Simulation summary

With DFT-PBEsol, we obtain for MgCdHg2Se4 (space group R3m) (30% unlike-species pairs, R3m ordering) an energy of formation of -0.53 eV per atom.
With PET-OMAD-S (machine-learned potential), we obtain for YAl2Hf3C5N (space group P1) an energy of formation of -0.48 eV per atom.
With PET-OMat-S (machine-learned potential), we obtain for Ag2ZnAlTe4 (space group Ama2) an energy of formation of -0.28 eV per atom.
Calculations on BaLaPd2As2 (space group P-3m1) with DFT-r2SCAN yield an energy of formation of -1.27 eV per atom.